Calculated properties

Crystal	Symmetry	System	Theory	Remark	Pair interaction energy (negative = attractive) [eV]
triclinic GaHg5Mg2Te8	#1	near pair	CHGNet 0.3.0 (machine-learned potential)	-	0.040
monoclinic Al4AsGa12N13P2	#6	near pair	TM	doubtful: it includes the strain energy of another functional's geometry	-0.236
triclinic C35Si33Zn2	#1	pair in the middle configuration	HISS	doubtful: it includes the strain energy of another functional's geometry	-0.130
In3Si3PTe8	P1	middle pair	vdW-DF-cx	doubtful: it includes the strain energy of another functional's geometry	0.116
triclinic Cs2Fe2I7Te	#1	pair in the middle configuration	r2SCANh	not the ground state; doubtful: it includes the strain energy of another functional's geometry	-0.756
In7PbO12	P1	middle pair	r²SCAN	doubtful: the reference from which the result counts may be unsound	-0.479
MgZn3Sn2SO7	P1	far pair	HSE	doubtful: the reference from which the result counts may be unsound	-0.397
monoclinic Al2CdIn5Sb8	#5	near pair	PET-MAD-S 1.6 (machine-learned potential)	-	0.200
cubic Al7CoPd4	#227	distant dopant pair	HSEsol	doubtful: it includes the strain energy of another functional's geometry	-0.225
orthorhombic Ag9Au2Pt16	#44	near pair	EAM (force field)	-	-0.084
Ti9MnGe7	P-31m	far pair	PET-OMat-S (machine-learned potential)	-	-0.072
tetragonal Al4CoIr2Ru5Ti4	#107	near pair	HSE	doubtful: it includes the strain energy of another functional's geometry	0.210
tetragonal Ag8Al2PdZn	#107	distant dopant pair	PET-OMAD-S (machine-learned potential)	-	0.227
monoclinic AuIn4Pd7	#8	distant dopant pair	MACE-MPA-0 (machine-learned potential)	-	0.130
monoclinic CNb6S7	#6	distant dopant pair	GFN1-xTB (tight binding)	doubtful: it includes the strain energy of another functional's geometry	0.069
Nb8MoRh7	Cmmm	far pair	PET-OMat-S (machine-learned potential)	-	-0.368
Al25Te2P27	Imm2	middle pair	optPBE-vdW	doubtful	-0.246
PS9Te2Zr6	-	2D sheet, near pair	GGA-PBEsol	doubtful	-0.509
triclinic F13Li3S2Tl12	#1	near pair	PBEsol+D3(BJ)	doubtful: it includes the strain energy of another functional's geometry	-2.672
trigonal C22Ge2Si15Zr9	#143	near pair	SevenNet-0 (machine-learned potential)	doubtful: the cells may differ in a second way, such as a distortion that only some of them made, so their differences needn't come from the stated change	0.994
triclinic Au9Sn2W	#1	pair in the middle configuration	GGA-PBEsol	doubtful: the reference from which the result counts may be unsound	-0.314
monoclinic Ag15Au6Ni2Zn10	#12	pair in the middle configuration	GGA-PBEsol	doubtful	0.048
monoclinic Hg11LiSe6Te6	#8	near pair	MACE-MPA-0+D3(BJ) (machine-learned potential)	-	0.468
Cd4Zn4SeO7	Cm	close pair	r²SCAN	-	-0.837